compound	case	functional	remark	desorption energy (E$_{des}$) of the etch product [eV]
CoCl$_2$(10$\bar{1}$4) slab	reaction Co(N2H4)* + 2 Cl* → Co vacancy + CoCl2(N2H4)(g) at a top Co atom (originally bonded to 5 Cl), 1.49 nm² slab cell	rev-vdW-DF2//r²SCAN+rVV10	not checked against measurements	2.05
AlF$_3$ (amorphous)	reaction Al(py)* + 3 F* → Al vacancy + AlF3(py)(g) (py = pyridine) at a top Al atom (originally bonded to 5 F), 1.39 nm² slab cell	rev-vdW-DF2//r²SCAN+rVV10	not checked against measurements; one site of one small amorphous model	3.07
fivefold site on the (100) surface of ScF$_3$	reaction Sc(acnac)* + 2 F* → Sc vacancy + ScF2(acnac)(g) (acnac = 4-iminopent-2-en-2-olate) at a top Sc atom (originally bonded to 5 F), 1.62 nm² slab cell	RPBE//r²SCAN+rVV10	not checked against measurements; includes a rearrangement of the surface; the vacancy's form may be peculiar to r2SCAN+rVV10	3.81
F-terminated m-ZrO$_2$($\bar{1}$11) (18.0 F nm⁻²)	reaction ZrI2* + 2 F* → Zr vacancy + ZrF2I2(g) at a top Zr atom (originally bonded to 6 F; already out on the surface, 6.4 Å from its lattice site), restructured surface, 1.33 nm² supercell	HSE06-D3(BJ)//r²SCAN+rVV10	not checked against measurements; a state may be metastable; the surface has many rebuilt forms, and lower ones may exist; the surface is metastable, as it has a lower form	2.53
ZrF$_4$($\bar{1}$11) in the β phase	reaction Zr(Me2amd)2* + 2 F* → Zr vacancy + ZrF2(Me2amd)2(g) (Me2amd = N,N'-dimethylacetamidinate) at a top Zr atom (originally bonded to 6 F), 1.80 nm² slab cell	HSE06-D3(BJ)//r²SCAN+rVV10	not checked against measurements	2.43
bare β-Ga2O3(010)	reaction GaCl3(TMEDA)* + 3 H* (on O) → Ga vacancy holding 3 H + GaCl3(TMEDA)(g) (TMEDA = tetramethylethylenediamine) at a top Ga atom (originally bonded to 3 O), 1.37 nm² cell	HSE06-D3(BJ)//r²SCAN+rVV10	not checked against measurements; a state may be metastable; the surface is metastable, as it has a lower form	3.66
NiF$_2$(110) slab	reaction Ni(Me2amd)2* → Ni vacancy + Ni(Me2amd)2(g) (Me2amd = N,N'-dimethylacetamidinate) at a top Ni atom (originally bonded to 5 F), 1.20 nm² slab cell	rev-vdW-DF2//r²SCAN+rVV10	not checked against measurements; crowded by its periodic images; its electronic state is in doubt	3.02
SnF4(001)	reaction Sn(NH2)2* + 2 F* → Sn vacancy + SnF2(NH2)2(g) at a top Sn atom (originally bonded to 6 F), 1.65 nm² cell	r²SCAN+rVV10	not checked against measurements	5.15
AgCl(100) slab	reaction Ag(THF)* + Cl* → Ag vacancy + AgCl(THF)(g) at a top Ag atom (originally bonded to 4 Cl), 1.81 nm² slab cell	RPBE//r²SCAN+rVV10	not checked against measurements; the whole slab distorted, so it may not be the real surface	0.01
ZnF2(101)	reaction Zn(CH3)* + F* → Zn vacancy + ZnF(CH3)(g) at a top Zn atom (originally bonded to 5 F), 1.32 nm² cell	rev-vdW-DF2//r²SCAN+rVV10	not checked against measurements	1.74
(100)-oriented NiO with a clean surface	reaction NiCl2(NH3)2* + 2 H* (on O) → Ni vacancy holding 2 H + NiCl2(NH3)2(g) at a top Ni atom (originally bonded to 5 O), 1.38 nm² slab cell	rev-vdW-DF2//r²SCAN+rVV10	not checked against measurements; another spin state is close in energy	1.51
Ni(111) with an adatom	reaction Ni(HCOO)2* → Ni(HCOO)2(g) at the added Ni atom (originally bonded to 3 Ni), 1.30 nm² cell	r²SCAN+rVV10	not checked against measurements; a state may be metastable; another spin state is close in energy	3.19